crystal  theory  specific GB resistivity γ [fΩ m²]
a Σ11(113) grain boundary in Cu with O in hole 1  r2SCAN (CP2K, on a learned potential's structure, mesh ang: 28, transmission mesh ang: 130)  1.734